DFT results

Q: What does r²SCAN+SOC give for Pt5Ga3 in Pbam?
A: The DOS within ~0.4 eV of EF is 0.288 states/eV per atom.

Q: What does rVV10 give for trigonal NbW₂MoS₈ in P3m1, #156 (-1.2% axial strain in the [1-100] direction)?
A: The DOS within ~0.4 eV of EF is 0.209 states/eV per atom, the E_strain is 1.590 meV atom⁻¹ and the longitudinal stress in uniaxial tension (+) or compression (−) is -2.275 GPa.

Q: What does PBEsol give for monoclinic La₈Pd₂Se₂S₃O in C2/m, #12?
A: The DOS within ~0.4 eV of EF is 0.592 states/eV per atom.

Q: What does r2SCAN give for Nb4WCr3N4 in Amm2 (+1% uniaxial strain along [100])?
A: The DOS within ~0.4 eV of EF is 0.354 states/eV per atom, the E_strain is 1.673 meV atom⁻¹ and the longitudinal stress in uniaxial tension (+) or compression (−) is 4.576 GPa.

Task: estimate the BEEF-vdW result for orthorhombic YbFeO₃ in Pnma, #62 (remark: 4f moments left out).
Answer: DOS within ~0.4 eV of EF 0.613 states/eV per atom, spin polarization P close to the Fermi level -57.56 % and largest single-site spin moment (m_max) 2.368 μB

Task: estimate the r2SCAN result for trigonal SrCoGaO₆ in P-31m, #162 (remark: doubtful: two programs disagree under PBEsol).
Answer: DOS within ~0.4 eV of EF 0.629 states/eV per atom, spin polarization P close to the Fermi level -33.90 %, largest single-site spin moment (m_max) 1.111 μB and ΔE relative to the P312 configuration 64.61 meV atom⁻¹

Q: What does PBEsol give for orthorhombic Co₃Al₅ in Cmmm, #65?
A: The DOS within ~0.4 eV of EF is 0.512 states/eV per atom.

Task: estimate the LDA result for CuS2C2O6Cl6 in P-1.
Answer: DOS within ~0.4 eV of EF 0.261 states/eV per atom

Task: estimate the PBEsol result for tetragonal Sr₃Sc₂O₇ in I4/mmm, #139 (ε_biax = -0.75% in the (001) plane).
Answer: DOS within ~0.4 eV of EF 0.887 states/eV per atom, E_strain 1.360 meV atom⁻¹ and ⟨σ∥⟩ (tension positive) -1.861 GPa

Q: What does MVS give for tetragonal HfPdAgAl in P-42m, #111?
A: The DOS within ~0.4 eV of EF is 0.365 states/eV per atom.

Task: estimate the SCAN result for orthorhombic TaNb₅P₆ in Amm2, #38 (ε_biax = -3% in the (100) plane).
Answer: DOS within ~0.4 eV of EF 0.226 states/eV per atom

Task: estimate the WC result for ZrTiPd2Si2 in I-4.
Answer: DOS within ~0.4 eV of EF 0.829 states/eV per atom

Task: estimate the LDA result for orthorhombic BaAu₂VSe₄ in I222, #23 (spin polarization neglected).
Answer: DOS within ~0.4 eV of EF 0.630 states/eV per atom

Task: estimate the PBEsol result for W5Te8 in C2/m (+1.5% uniaxial strain along [001], other dimensions held).
Answer: DOS within ~0.4 eV of EF 0.580 states/eV per atom, E_strain 2.461 meV atom⁻¹ and longitudinal stress in uniaxial tension (+) or compression (−) 2.190 GPa

Q: What does PBEsol give for monoclinic Fe₆CoNi₅ in P2/m, #10 (under an applied pressure of 3 GPa)?
A: The DOS within ~0.4 eV of EF is 0.964 states/eV per atom, the spin polarization P close to the Fermi level is -17.64 % and the largest single-site spin moment (m_max) is 2.506 μB.

Q: What does r2SCAN give for MnCoNi14 in Amm2 (-1.2% uniaxial strain along [010])?
A: The DOS within ~0.4 eV of EF is 1.040 states/eV per atom, the spin polarization P close to the Fermi level is -72.28 %, the largest single-site spin moment (m_max) is 3.527 μB, the E_strain is 1.404 meV atom⁻¹ and the longitudinal stress in uniaxial tension (+) or compression (−) is -3.639 GPa.

Task: estimate the BEEF-vdW result for monoclinic CuBiTe in C2/c, #15.
Answer: DOS within ~0.4 eV of EF 0.278 states/eV per atom

Task: estimate the r2SCAN result for orthorhombic RhSn₂ in Cmce, #64.
Answer: DOS within ~0.4 eV of EF 0.353 states/eV per atom

Task: estimate the PBEsol result for monoclinic Ag₂CuAu₉ in C2/m, #12 (ε_biax = +1.5% in the (100) plane).
Answer: DOS within ~0.4 eV of EF 0.267 states/eV per atom, E_strain 4.398 meV atom⁻¹ and ⟨σ∥⟩ (tension positive) 2.751 GPa

Q: What does OFR2 give for cubic SiTe₂ in Pa-3, #205 (-1.6% axial strain in the [111] direction)?
A: The DOS within ~0.4 eV of EF is 0.570 states/eV per atom.

Task: estimate the PBEsol result for cubic Mo₂ZnO₄ in Fd-3m, #227 (under uniaxial strain of +1.5% in the [110] direction, other dimensions fixed).
Answer: DOS within ~0.4 eV of EF 0.506 states/eV per atom, E_strain 1.944 meV atom⁻¹ and longitudinal stress in uniaxial tension (+) or compression (−) 4.074 GPa

Q: What does HSE06 give for monoclinic TiNiAl₆ in C2, #5?
A: The DOS within ~0.4 eV of EF is 0.297 states/eV per atom.

Q: What does rev-vdW-DF2 give for TiMo3Se2Te6 in P3m1 (-1% biaxial strain in the (0001) plane)?
A: The DOS within ~0.4 eV of EF is 0.367 states/eV per atom, the E_strain is 2.343 meV atom⁻¹ and the ⟨σ∥⟩ (tension positive) is -1.448 GPa.

Task: estimate the WC result for orthorhombic NbCu₂CoAl₂ in Pmma, #51.
Answer: DOS within ~0.4 eV of EF 0.580 states/eV per atom

Q: What does HSE06 give for C14 TiCr₂ in P6₃/mmc, #194?
A: The DOS within ~0.4 eV of EF is 0.441 states/eV per atom.

Q: What does HSE06 give for tetragonal Zr₂MnPt₉ in P4/mmm, #123?
A: The DOS within ~0.4 eV of EF is 0.381 states/eV per atom, the spin polarization P close to the Fermi level is -6.46 % and the largest single-site spin moment (m_max) is 4.461 μB.

Q: What does mBEEF give for orthorhombic ScZr₅Co₆ in Immm, #71 (spin-polarized, FM)?
A: The DOS within ~0.4 eV of EF is 0.491 states/eV per atom, the spin polarization P close to the Fermi level is 44.91 % and the largest single-site spin moment (m_max) is 1.389 μB.

Task: estimate the r2SCAN result for Ag2CdSiTe4 in Ama2.
Answer: DOS within ~0.4 eV of EF 0.361 states/eV per atom and ΔE relative to the I-42m configuration 104.5 meV atom⁻¹

Task: estimate the PBEsol result for trigonal Sr₃Ta₂TiO₉ in P-3m1, #164.
Answer: DOS within ~0.4 eV of EF 0.219 states/eV per atom, VRH shear modulus G 96.59 GPa, Young's modulus (Voigt–Reuss–Hill average) 247.3 GPa, C11 308.7 GPa, C12 115.7 GPa and C13 137.9 GPa

Q: What does HSE06 give for ScCu2O4 in I41/a?
A: The DOS within ~0.4 eV of EF is 0.139 states/eV per atom, the spin polarization P close to the Fermi level is 100 % and the largest single-site spin moment (m_max) is 0.473 μB.

Task: estimate the r2SCAN result for orthorhombic MnNiSn in Cmcm, #63.
Answer: DOS within ~0.4 eV of EF 0.535 states/eV per atom, spin polarization P close to the Fermi level -44.45 % and largest single-site spin moment (m_max) 3.896 μB

Task: estimate the r2SCAN result for tetragonal USn₃ in P4/mmm, #123 (ε_biax = +3% in the (110) plane).
Answer: DOS within ~0.4 eV of EF 0.686 states/eV per atom and largest single-site spin moment (m_max) 2.478 μB